DFT results

With r²SCAN+D3(BJ), we obtain for C5H8N4O4 (Cc) (P = 6 GPa) a distance from nitrogen to the furthest atom in its first coordination sphere of 1.053 angstrom and a (V − V0)/V0 of -16.04 %. With HSE06+D3, we obtain for C4H5NO4S (P-1) (biaxial ε∥ = +1.5%, (001) plane) a distance from nitrogen to the furthest atom in its first coordination sphere of 1.045 angstrom. Calculations on C6H5ClN2 (P-1) (P = 2 GPa) with r²SCAN+D3(BJ) yield a distance from nitrogen to the furthest atom in its first coordination sphere of 1.154 angstrom and a (V − V0)/V0 of -10.62 %. Calculations on C14H14N4O4 (P-1) (+1.5% biaxial strain in the (100) plane) with HSE06+D3 yield a distance from nitrogen to the furthest atom in its first coordination sphere of 1.415 angstrom. Calculations on Sc3InAl2N6 (Amm2) (+1.2% [010] uniaxial strain) with HSE06 yield a distance from nitrogen to the furthest atom in its first coordination sphere of 2.344 angstrom and a mean ε_trans of -0.301 %. Calculations on N (P-1) (-0.75% uniaxial strain along [010]) with rev-vdW-DF2 yield a distance from nitrogen to the furthest atom in its first coordination sphere of 1.111 angstrom and a mean ε_trans of 0.259 %. With HSE06+D3, we obtain for C3H5N9 (P-1) (biaxial ε∥ = -2%, (001) plane) a distance from nitrogen to the furthest atom in its first coordination sphere of 1.438 angstrom and an out-of-plane strain ε⊥ for the (001) orientation of 1.980 %. With r2SCAN, we obtain for CrNi5C2N2 (Cm) (P = 6 GPa) a distance from nitrogen to the furthest atom in its first coordination sphere of 2.044 angstrom and a (V − V0)/V0 of -2.259 %. Calculations on Sc3InN4 (C2/c) (-1.5% biaxial strain in the (001) plane) with r2SCAN yield a distance from nitrogen to the furthest atom in its first coordination sphere of 2.310 angstrom and an out-of-plane strain ε⊥ for the (001) orientation of 0.690 %. With r²SCAN+D3(BJ), we obtain for C7H9NO2S (P1) a distance from nitrogen to the furthest atom in its first coordination sphere of 1.019 angstrom. Calculations on C8H10ClN3O (P-1) (P = 0.5 GPa) with r²SCAN+D3(BJ) yield a distance from nitrogen to the furthest atom in its first coordination sphere of 1.347 angstrom and a (V − V0)/V0 of -3.415 %. With r2SCAN, we obtain for AgC2N3 (Pnma) a distance from nitrogen to the furthest atom in its first coordination sphere of 1.287 angstrom.